Calculated properties

compound	space group	system	theory	lowest optical-branch frequency at the BZ center (negative for an imaginary mode) [cm^-1]
trigonal Zn<sub>2</sub>HgSTe<sub>2</sub>	P3m1	-	PET-MAD-S 1.6 (machine-learned potential)	27.65
wurtzite GaN	-	-	LDA	140.0
monoclinic Sn<sub>2</sub>Sc<sub>2</sub>Se<sub>5</sub>	Cm	-	PET-OMat-S (machine-learned potential)	37.98
trigonal MgSnN<sub>2</sub>	P3m1	lattice fixed to that of MgGeN<sub>2</sub>	PBE	93.51